Simulation summary

ordered inverse spinel dimagnesium titanate, (001) in-plane biaxial strain of -3% / rigid-ion Morse (force field) / volume: 10.7 Å³/atom